Calculated properties

amorphous Ga-Zn-O with Ga:Zn = 2:1, Ga atom (bonded to 4 O; 3.06 Å from the defect) at an O vacancy (charge 0; the missing O was bonded to 2 Ga and 1 Zn; nearest metals Ga at 1.4 Å, Ga at 1.7 Å, Zn at 2.3 Å, Ga at 3.1 Å and Ga at 3.1 Å); r²SCAN (remark: not checked against measurements; a learned potential made the glass; with the core hole its sign may differ); initial-state Ga 1s binding-energy shift (relative to its element's mean in the defect-free film): 0.20 eV; initial-state Ga 1s binding-energy shift (relative to the same atom without the defect): 0.12 eV